LaScAu2 (P4/mmm)
functional: r²SCAN
elastic constant (C11): 116 GPa
elastic constant (C12): 69.5 GPa
elastic constant (C13): 73.5 GPa
elastic constant (C33): 164 GPa
elastic constant (C44): 29.8 GPa
elastic constant (C66): 42.9 GPa

monoclinic RbLu(SO4)2 (P2/c)
functional: r²SCAN
elastic constant (C11): 63.4 GPa
elastic constant (C12): 30.9 GPa
elastic constant (C13): 13.0 GPa
elastic constant (C22): 98.5 GPa
elastic constant (C23): 22.7 GPa
elastic constant (C33): 65.4 GPa

trigonal YSiBO5 (P31)
functional: r²SCAN
elastic constant (C15): -2.4 GPa

tetragonal BaAu2S2 (I41/amd)
functional: r2SCAN+rVV10
elastic constant (C11): 73.2 GPa
elastic constant (C12): 10.3 GPa
elastic constant (C13): 31.0 GPa
elastic constant (C33): 108 GPa
elastic constant (C44): 4.4 GPa
elastic constant (C66): 5.1 GPa

monoclinic Y6Te2S (C2/m)
functional: r2SCAN+rVV10
elastic constant (C44): 52.9 GPa
elastic constant (C55): 25.2 GPa
elastic constant (C66): 57.5 GPa
elastic constant (C15): -7.2 GPa
elastic constant (C25): -6.1 GPa
elastic constant (C35): 10.4 GPa

Ba2(CN2)BrCl (Cm)
functional: r2SCAN+rVV10
elastic constant (C44): 10.8 GPa
elastic constant (C55): 18.3 GPa
elastic constant (C66): 6.1 GPa
elastic constant (C15): -3.8 GPa
elastic constant (C25): -2.7 GPa
elastic constant (C35): 0.4 GPa

Rh4PtIn5 (P4/mmm)
functional: r²SCAN
elastic constant (C11): 217 GPa
elastic constant (C12): 131 GPa
elastic constant (C13): 161 GPa
elastic constant (C33): 188 GPa
elastic constant (C44): 77.9 GPa
elastic constant (C66): 72.4 GPa

monoclinic LiCa2ReN4 (P21/m)
functional: r²SCAN
elastic constant (C46): -12.0 GPa

triclinic C7H14Cl2N4O2Zn (P-1)
functional: r2SCAN+rVV10
elastic constant (C11): 25.3 GPa
elastic constant (C12): 10.7 GPa
elastic constant (C13): 3.0 GPa
elastic constant (C22): 16.7 GPa
elastic constant (C23): 7.4 GPa
elastic constant (C33): 24.3 GPa

orthorhombic GdY7O12 (I212121)
functional: r²SCAN
elastic constant (C44): 72.9 GPa
elastic constant (C55): 73.5 GPa
elastic constant (C66): 73.5 GPa

tetragonal LaScRuGe2 (I-4m2)
functional: r²SCAN
elastic constant (C11): 145 GPa
elastic constant (C12): 101 GPa
elastic constant (C13): 70.1 GPa
elastic constant (C33): 181 GPa
elastic constant (C44): 64.6 GPa
elastic constant (C66): 54.0 GPa

monoclinic In2CrF8 (C2/m)
functional: r2SCAN+U
remark: elastically unstable
elastic constant (C11): 187 GPa
elastic constant (C12): 66.4 GPa
elastic constant (C13): 82.1 GPa
elastic constant (C22): 179 GPa
elastic constant (C23): 41.0 GPa
elastic constant (C33): 85.6 GPa

hexagonal ZrAgZn (P63/mmc)
functional: r²SCAN
elastic constant (C11): 212 GPa
elastic constant (C12): 76.5 GPa
elastic constant (C13): 65.1 GPa
elastic constant (C33): 168 GPa
elastic constant (C44): 22.6 GPa

Cs2Li2TiSe4 (C222)
functional: r2SCAN+rVV10
elastic constant (C11): 40.9 GPa
elastic constant (C12): 12.3 GPa
elastic constant (C13): 7.0 GPa
elastic constant (C22): 31.6 GPa
elastic constant (C23): 13.1 GPa
elastic constant (C33): 43.8 GPa

tetragonal SrIr4Sn6 (I-42m)
functional: r²SCAN
elastic constant (C11): 232 GPa
elastic constant (C12): 62.9 GPa
elastic constant (C13): 77.6 GPa
elastic constant (C33): 255 GPa
elastic constant (C44): 70.4 GPa
elastic constant (C66): 25.3 GPa

La6As2PTe3 (C2/m)
functional: r2SCAN+rVV10
elastic constant (C46): -10.8 GPa

monoclinic SrIn2F6 (C2/c)
functional: r²SCAN
remark: elastically unstable
elastic constant (C11): 43.6 GPa
elastic constant (C12): 20.7 GPa
elastic constant (C13): -5.8 GPa
elastic constant (C22): 34.3 GPa
elastic constant (C23): 6.6 GPa
elastic constant (C33): 32.4 GPa

monoclinic TeSe2 (C2)
functional: r2SCAN+rVV10
elastic constant (C44): 28.9 GPa
elastic constant (C55): 25.4 GPa
elastic constant (C66): 10.8 GPa
elastic constant (C15): 6.9 GPa
elastic constant (C25): -8.4 GPa
elastic constant (C35): 2.8 GPa

orthorhombic Mg2Pd3Zn3 (Pmmm)
functional: r²SCAN
elastic constant (C11): 159 GPa
elastic constant (C12): 72.1 GPa
elastic constant (C13): 108 GPa
elastic constant (C22): 164 GPa
elastic constant (C23): 105 GPa
elastic constant (C33): 114 GPa

NbCoAl2 (P4/mmm)
functional: r²SCAN
elastic constant (C11): 296 GPa
elastic constant (C12): 91.7 GPa
elastic constant (C13): 106 GPa
elastic constant (C33): 257 GPa
elastic constant (C44): 133 GPa
elastic constant (C66): 82.6 GPa

orthorhombic Co7Ge (Pmm2)
functional: r²SCAN
elastic constant (C11): 379 GPa
elastic constant (C12): 122 GPa
elastic constant (C13): 124 GPa
elastic constant (C22): 339 GPa
elastic constant (C23): 163 GPa
elastic constant (C33): 316 GPa

cubic antiperovskite La3AlN
functional: r2SCAN+rVV10
elastic constant (C11): 141 GPa
elastic constant (C12): 35.6 GPa
elastic constant (C44): 42.7 GPa

monoclinic Ba3In2 (C2/c)
functional: r²SCAN
elastic constant (C11): 34.0 GPa
elastic constant (C12): 13.2 GPa
elastic constant (C13): 15.4 GPa
elastic constant (C22): 32.4 GPa
elastic constant (C23): 16.1 GPa
elastic constant (C33): 36.3 GPa

pyrochlore Mn2In2O7
functional: r2SCAN+U
elastic constant (C11): 389 GPa
elastic constant (C12): 134 GPa
elastic constant (C44): 99.4 GPa

La2CuGa10 (I4/mmm)
functional: r²SCAN
elastic constant (C11): 110 GPa
elastic constant (C12): 72.5 GPa
elastic constant (C13): 45.6 GPa
elastic constant (C33): 158 GPa
elastic constant (C44): 56.9 GPa
elastic constant (C66): 42.7 GPa

monoclinic MnRhTiSe4 (Cm)
functional: r²SCAN
elastic constant (C46): -1.9 GPa

Mn5Ga6 (C2/m)
functional: r²SCAN
elastic constant (C11): 170 GPa
elastic constant (C12): 45.8 GPa
elastic constant (C13): 32.7 GPa
elastic constant (C22): 153 GPa
elastic constant (C23): 55.4 GPa
elastic constant (C33): 154 GPa

tetragonal Sc3Zr2Zn (P4/mmm)
functional: r²SCAN
elastic constant (C11): 126 GPa
elastic constant (C12): 36.0 GPa
elastic constant (C13): 54.9 GPa
elastic constant (C33): 102 GPa
elastic constant (C44): 53.2 GPa
elastic constant (C66): 34.7 GPa

hexagonal gallium sesquisulfide
functional: r²SCAN
elastic constant (C11): 63.1 GPa
elastic constant (C12): 18.4 GPa
elastic constant (C13): 18.6 GPa
elastic constant (C33): 111 GPa
elastic constant (C44): 26.8 GPa

C10H10CuN6O6 (P-1)
functional: r2SCAN+rVV10
elastic constant (C44): 34.6 GPa
elastic constant (C55): 8.7 GPa
elastic constant (C66): 8.3 GPa
elastic constant (C14): -1.8 GPa
elastic constant (C15): 1.3 GPa
elastic constant (C16): -1.0 GPa

tetragonal Ti4CuAu3 (P4mm)
functional: r²SCAN
elastic constant (C11): 280 GPa
elastic constant (C12): 54.9 GPa
elastic constant (C13): 125 GPa
elastic constant (C33): 217 GPa
elastic constant (C44): 89.3 GPa
elastic constant (C66): 34.4 GPa

C10H12BrNO3S (P21)
functional: r2SCAN+rVV10
elastic constant (C44): 5.2 GPa
elastic constant (C55): 7.0 GPa
elastic constant (C66): 4.2 GPa
elastic constant (C15): 2.3 GPa
elastic constant (C25): 2.7 GPa
elastic constant (C35): -2.4 GPa